Compound	Symmetry	System	Theory	1D u<sub>rms</sub>(Sc) at 298 K (r2SCAN) [Å]
ScNi<sub>2</sub>Al<sub>3</sub>	P6/mmm	element: Sc	r2SCAN, harmonic	0.09